At the DFT (PBEsol) level, TiO2 in the rutile structure with Al on 2 of the Ti sites and 1 O site left vacant in 16 formula units ((110) film, biaxial strain ε = +2%, minimum-energy configuration among those sampled, Cm space group) (remark: not checked against measurements; the rutile cell can't hold a distortion that may lower it; for one orientation of the dopants) shows a strain energy relative to the unstrained cell of 33.5 meV per formula unit and an avg. in-plane stress (tensile +, compressive −) of 8.1 GPa.

At the DFT-LDA level, TiO2 (anatase, 8 f.u. cell, 1 Si in place of Ti) ((101) film, +2% epitaxial strain, Cm phase) (remark: not checked against measurements) shows a strain energy relative to the unstrained cell of 25.7 meV per formula unit and an avg. in-plane stress (tensile +, compressive −) of 6.2 GPa.

According to DFT-LDA, the perovskite phase of BaZrO3 ((001) film at +3% biaxial strain, space group Ima2) (remark: not checked against measurements; its symmetry isn't settled) has a strain energy relative to the unstrained cell of 131.7 meV per formula unit and an avg. in-plane stress (tensile +, compressive −) of 9.4 GPa.

At the DFT (PBEsol) level, the perovskite phase of SrTiO3 ((001) film clamped to the lattice of SrIrO3, space group Ima2) (remark: not checked against measurements) shows a strain energy relative to the unstrained cell of 5.1 meV per formula unit, an avg. in-plane stress (tensile +, compressive −) of 1.8 GPa and an ε_biaxial (positive in tension) of 0.88 %.